With transition-state theory on HSE06-D3(BJ)//r²SCAN+rVV10, we obtain for the reaction [C2H3O2]* + HfCp(OMe)3 → OMe* + [C2H3O2]Hf(C5H5)(OMe)2 (HfCp(OMe)3 = (cyclopentadienyl)trimethoxohafnium) at a full inhibitor layer of acetic acid (bound by AcOH + OH* → C2H3O2* + H2O; 3.4 per nm²) on amorphous SiO2 film surface with an areal OH density of 4.1/nm² (1.45 nm² cell, gas at 10 Pa) (remark: not checked against measurements; one patch of a glass that a learned potential made; the slab has a lower form; with estimated vibrations) a log10(net TOF / s⁻¹) at 150 °C, without competing reactions of -7.0, a log10(net TOF / s⁻¹) at 250 °C, without competing reactions of -6.7 and a log10(net TOF / s⁻¹) at 350 °C, without competing reactions of -6.4.